HSE06 hybrid DFT gives tetragonal LuNiGa5 in P4/mmm a K_0 of 88 GPa.
mTASK predicts that monoclinic C14H4Se12 in P21 (cell parameters taken from C14H4S12) has an average electron effective mass of 2.51 mₑ.
DFT-LDA predicts that cubic Ru3Si in Fm-3m has a calculated band-gap energy of 0.00 eV.
GGA-PBEsol predicts that orthorhombic Ca2Bi2S7 in Imma (cell parameters taken from Sr2Bi2S7) (remark: doubtful) has a density of states N(E) averaged over approximately E_F ± 0.4 eV of 0.246 states/eV per atom.
DFT-LDA predicts that hexagonal RhRu6Pt in P-6m2 has a density of states N(E) averaged over approximately E_F ± 0.2 eV of 0.995 states/eV per atom.
BEEF-vdW predicts that monoclinic Pd3Co2In2 in C2/m has a mean atomic volume of 16.0 Å^3/atom.
SevenNet-l3i5 (machine-learned potential) predicts that rhombohedral SnTiO3 in R-3c has a frequency of the highest optical mode at Γ in the computed cell of 741.5 1/cm.
PET-MAD-S 1.6 (machine-learned potential) predicts that CoSn4 in P4/nbm (+1% biaxial strain in the (001) plane) has a mean atomic volume of 23.0 Å^3/atom.
PET-OMAD-S+D3(BJ) (machine-learned potential) predicts that Si2HCl5 in P21/c has a mean atomic volume of 24.3 Å^3/atom.
HSEsol predicts that HfMn2Zn3 in P4/mmm (remark: not the ground state; without LO-TO splitting) has a highest phonon wavenumber at q = 0 (without LO–TO splitting) of 207 1/cm.
r2SCAN+D3(BJ) predicts that monoclinic C8H6Se2 in P21/c (under an applied pressure of 4 GPa) has a calculated E_g^dir of 2.452 eV.
MS2 predicts that cubic perovskite BaSiO3 in Pm-3m has a mean atomic volume of 11.0 Å^3/atom.
PET-MAD-S 1.6 (machine-learned potential) predicts that rhombohedral CsBiS2 in R3m has a mean atomic volume of 30.8 Å^3/atom.
r2SCAN meta-GGA gives MnFe3Ni12 in P4/mmm a density of states N(E) averaged over approximately E_F ± 0.4 eV of 0.546 states/eV per atom, a spin polarization near E_F of -46.52 %, an isotropic shear modulus μ (Hill approximation) of 109.2 GPa, a Young's modulus (Voigt–Reuss–Hill average) of 278.6 GPa, a C11 of 294.6 GPa and a C12 of 158.8 GPa.
r2SCAN meta-GGA predicts that orthorhombic FeCoNi2 in Pmmm has a density of states N(E) averaged over approximately E_F ± 0.2 eV of 0.622 states/eV per atom, a Fermi velocity averaged over the Fermi surface of 4.075 10⁵ m/s, a spin polarization near E_F of -59.93 % and a largest single-site spin moment (m_max) of 2.930 Bohr magnetons.
PBEsol+U gives rhombohedral SrBiFeNbO6 in R3 (-0.75% (0001) biaxial strain) a net magnetization of 0.40 μB/atom.